Simulation summary

Task: estimate the r2SCAN on HSE06 geometries result for a Ti-for-Hf substitution paired with a S-for-O substitution in monoclinic HfO2 (P21/c, #14) (charge +1, spin 1/2, on the O site with 3 Hf at a mean 2.08 Å, about C1 symmetry, nucleus: Hf with 6 O at 2.03 to 2.21 Å and 1 S at 2.87 Å, 2.87 Å from the atom with the most spin) (remark: this charge is never the stable one; the isotropic part lacks core polarization).
Answer: ¹⁷⁷Hf isotropic hyperfine parameter a_iso 9.54 MHz and axial part (A∥ − A_iso)/2 of the ¹⁷⁷Hf hyperfine tensor 3.95 MHz